Simulation summary

- SnPtO₄ in I4₁md: r2SCAN nearest neighbours (Pt–O) 2.00 Å, nearest neighbours (Sn–O) 2.03 Å